Task: estimate the HSE06 on r2SCAN geometries result for a Ga atom (neighbours O at 1.87, 1.89, 1.91 and 1.94 Å; nearest metal Zn at 3.16 Å; 1.93 Å from the defect) at an O vacancy (charge +1; the missing O was bonded to 2 Ga and 2 Zn; nearest metals Ga at 1.8 Å, Ga at 1.9 Å, Zn at 2.5 Å, Zn at 2.7 Å and Zn at 3.3 Å) in amorphous In-Ga-Zn-O (In:Ga:Zn = 1:1:4) (remark: not checked against measurements; a learned potential made the glass; it may ionize in a larger cell; this method's Ga and In couplings were 30 to 70% too small in two measured radicals; the isotropic part lacks core polarization; this form is never the stable one in HSE06).
Answer: ⁶⁹Ga Fermi-contact hyperfine constant 171 MHz, ⁶⁹Ga principal HFCC (smallest in magnitude) 163 MHz, intermediate-magnitude principal value of the ⁶⁹Ga hyperfine tensor 163 MHz and ⁶⁹Ga hyperfine principal value (largest in magnitude) 187 MHz

Task: estimate the CCSD(T)//ωB97X-D3(BJ) result for the gas-phase ion-pair formation e⁻ + InH3(NHMe2) → InH3⁻ + HNMe2⁺ + e⁻ (remark: not checked against measurements).
Answer: 0 K thermochemical threshold energy 8.69 eV

Task: estimate the ωB97X-D3(BJ) result for gaseous SiHFCl (name: chlorofluorosilyl radical).
Answer: Hirshfeld charge on Si 0.36 e, Hirshfeld charge on H -0.05 e, Hirshfeld charge on F -0.20 e, Hirshfeld charge on Cl -0.11 e, spin population (Hirshfeld) of the silicon atom 0.74 and spin population (Hirshfeld) of the hydrogen atom 0.09

Task: estimate the scalar-relativistic PBE0 result for an isolated pair of neutral Pt and Hg atoms (lowest electronic state found, head-on collision, by centre-of-mass energy) (remark: not checked against measurements).
Answer: classical turning point at 300 eV 1.041 Å, classical turning point at 1000 eV 0.792 Å and classical turning point at 3000 eV 0.596 Å

Q: What does PBEsol + Boltzmann transport give for MnP-type NiSi(010) with one adsorbed Cl atom per cell (114 Å² surface cell) (remark: the same calculation in r2SCAN missed its lab check on pure metals)?
A: The 1 − p, with p the Fuchs specularity parameter (0 for specular reflection) is 0.572, the direction-averaged (ρ − ρ_bulk)·d per surface of a thick film is 12.43 μΩ cm nm, the (ρ_film − ρ0)·t/2 for a thick film with two identical surfaces, j ∥ [100] is 9.49 μΩ cm nm, the (ρ_film − ρ0)·t/2 for a thick film with two identical surfaces, j ∥ [001] is 15.36 μΩ cm nm, the diffuse scattering cross section per defect is 20.3 Å² and the surface-defect resistivity increase times thickness, referred to the clean surface, per 1 nm⁻² of defects is 4.41 μΩ cm nm.

Task: estimate the PBEsol ΔSCF on r2SCAN+rVV10 geometries result for an F atom (bonded to Ta, and to Al of the surface) of intact adsorbed TaF5 on amorphous Al₂O₃ bearing 7.2 OH groups per square nanometer (coverage = 0.90/nm2) (remark: its lab check passed, but had no case like this; one small patch, and a learned potential made the glass; the surface is metastable, as it has a lower form; a bond of the surface opens).
Answer: F 1s BE (vs. E_vac of the adsorbate-free surface, one-point calibration to experiment) 690.17 eV

Q: What does r2SCAN + T-matrix and Boltzmann transport give for a sodium interstitial defect (Naᵢ) in Si ([defect] = 1×10²⁰ cm⁻³, q = +1, ignoring scattering from mobile carriers) (remark: this method missed its lab check on dopants that give free carriers)?
A: The average rate of phonon scattering by defects at 1 THz from bond-stiffness changes alone is 0.019 ns⁻¹, the average rate of phonon scattering by defects at 1.5 THz from bond-stiffness changes alone is 0.10 ns⁻¹, the average rate of phonon scattering by defects at 2 THz from bond-stiffness changes alone is 0.36 ns⁻¹, the average rate of phonon scattering by defects at 3 THz from bond-stiffness changes alone is 3.1 ns⁻¹, the average rate of phonon scattering by defects at 4 THz from bond-stiffness changes alone is 38 ns⁻¹ and the average rate of phonon scattering by defects at 6 THz from bond-stiffness changes alone is 120 ns⁻¹.

Task: estimate the transition-state theory on rev-vdW-DF2//r2SCAN+rVV10 result for the reaction HfCl4 → HfCl3* + Cl* at a full inhibitor layer of trimethoxy(propyl)silane (bound by Si(nPr)(OMe)3 → SiC6H15O3* + ½ H2; 1.9 per nm²), less one molecule per cell, on bare Ru(0001) (1.57 nm² cell, gas at 10 Pa) (remark: not checked against measurements; the product can fall back, so it assumes a further step that takes 1 s; with estimated vibrations).
Answer: log10 of the site-normalised net rate (s⁻¹) at 150 °C, parallel reactions not considered -2.8, log10 of the site-normalised net rate (s⁻¹) at 250 °C, parallel reactions not considered -2.2 and log10 of the site-normalised net rate (s⁻¹) at 350 °C, parallel reactions not considered -1.7